DFT results

DFT (LDA) predicts that a 2D sheet of SiTe2 (180°-twisted bilayer, Te-on-Si stacking) has a work function φ of 4.87 eV.
PBE+SOC predicts that a sheet of GeSb2S4 (two layers, turned 180°, S over Sb) (remark: doubtful) has a work function φ of 4.83 eV.
DFT (LDA) gives a sheet of In2Te3 (two layers, parallel, Te over In) a work function φ of 5.48 eV.
DFT (LDA) gives a 2D sheet of niobium sulfide NbS2 (bilayer, parallel stacking, S over Nb) a work function φ of 6.36 eV.
DFT (LDA) gives a 2D sheet of titanium selenide TiSe2 (bilayer, 180° twist, Se on top of Se) a work function φ of 5.55 eV.
PBE+D3(BJ) gives a 2D sheet of TiSSe (bilayer, 180° twist, Se on top of Se) (remark: doubtful) a work function φ of 5.48 eV.
PBE+D3(BJ) predicts that a 2D sheet of tantalum sulfide TaS2 (bilayer, 180° twist, S on top of S) has a work function φ of 5.94 eV.
DFT (LDA) predicts that a 2D sheet of iron bromide FeBr2 has a work function φ of 5.38 eV.
DFT (r2SCAN) predicts that a 2D sheet of C (remark: doubtful) has a work function φ of 4.30 eV.
r2SCAN+rVV10 gives a 2D sheet of SrPbPI (180°-twisted bilayer, Pb-on-Sr stacking) (remark: doubtful) a work function φ of 6.24 eV.
r2SCAN+D3(BJ) predicts that a 2D sheet of iridium oxide IrO2 (bilayer, parallel stacking, O above subsurface O) has a work function φ of 6.68 eV.
DFT (PBEsol) predicts that a 2D sheet of tantalum selenide TaSe2 (two stacked monolayers, same orientation, selenium over hollow sites) has a work function φ of 5.45 eV.
DFT (PBEsol) gives a 2D sheet of zinc indium sulfide ZnIn2S4 (remark: doubtful) a work function φ of 6.53 eV.
DFT (LDA) predicts that a sheet of TaSTe (remark: doubtful) has a work function φ of 4.31 eV.
DFT (PBE) predicts that a 2D sheet of vanadium telluride VTe2 (180°-twisted bilayer, Te-on-V stacking) has a work function φ of 4.87 eV.
PW91 gives a sheet of CoTe2 (two layers, turned 180°, Te over Co) a work function φ of 4.86 eV.